Calculated properties

Within optB86b-vdW, gamma-Ge3N4 is found to have a computed bandgap of 2.23 eV.
Ge3Si (Cm) was studied in GGA-PBE, where its computed bandgap equals 0.00 eV.
ZrCdO2Br2 (P4mm) (at p = 4 GPa) was studied in HSE06@PBE, where its computed bandgap equals 2.86 eV.
Within GW (G₀W₀@PBEsol), CuAu-ordered InGaP2 (P-4m2) is found to have a computed bandgap of 1.51 eV. As measured, Ga0.5In0.5P (alloy, F-43m) has a band gap of 1.98 eV.
Ga2InPAs2 (P3m1) (+1% [11-20] uniaxial strain) was studied in GGA-PBE, where its computed bandgap equals 0.00 eV.
Ga2SbAs (P3m1) was studied in HSE03, where its computed bandgap equals 0.00 eV. When GaAs0.5Sb0.5 (alloy, F-43m) is measured, the band gap is 0.81 eV.
Pb10S9Se (C2/m) (+3% [001] uniaxial strain) was studied in GGA-PBEsol, where its computed bandgap equals 0.00 eV.
Within r²SCAN, AlGa4As5 (Imm2) (-1.5% [100] uniaxial strain) is found to have a computed bandgap of 1.12 eV. When Al0.2Ga0.8As (alloy, F-43m) is measured, the band gap is 1.76 eV (film, low temperature, -400 mV bias, photocurrent onset).